First-principles data

At the r²SCAN level, fluorite-type nickel disilicide shows a magnetization M of 0.00 μB/atom.
At the r²SCAN level, rock-salt HfN (space group Fm-3m) shows a magnetization M of 0.00 μB/atom.
According to r²SCAN, Sc4Cu2In5 (space group P2/m, monoclinic) has a magnetization M of 0.00 μB/atom.
At the r²SCAN level, CaCuGe2 (space group Cmcm, orthorhombic) shows a magnetization M of 0.00 μB/atom.
According to r²SCAN, Fe3C-type Pt3Si has a magnetization M of 0.00 μB/atom.
According to r2SCAN+rVV10, Ba2CaP2 (space group Cmcm, orthorhombic) has a magnetization M of 0.00 μB/atom.
According to r2SCAN+rVV10, BaGeS3 (space group P21/c) has a magnetization M of 0.00 μB/atom.
According to r²SCAN, Pr3Rh2Tl3 (space group P-62m) (remark: 4f moments left out) has a magnetization M of 0.00 μB/atom.
At the r²SCAN level, Sc6Fe2Pb (space group Immm) shows a magnetization M of 0.16 μB/atom.
At the r²SCAN level, TiNb3C4 (space group Pm-3m) shows a magnetization M of 0.00 μB/atom.
At the r²SCAN level, Ca2YNbO6 (space group P21/c, monoclinic) shows a magnetization M of 0.00 μB/atom.
According to r2SCAN+rVV10, Ge3Te2Se (space group P3m1, trigonal) has a magnetization M of 0.00 μB/atom.